Calculated properties

HfRu3C (space group Pm-3m, cubic) by r2SCAN => elastic shear modulus 175 GPa, elastic modulus (E) 436 GPa, negative ratio of transverse to axial strain 0.25, volumetric mass density 12.3 g/cm³, hydrostatic bulk modulus 285 GPa, universal anisotropy index (5G_V/G_R + K_V/K_R − 6) 0.09
Co2InBr8 (space group C2/m, monoclinic) by r2SCAN+U+rVV10 => largest sphere-integrated spin magnetisation 2.60 Bohr magnetons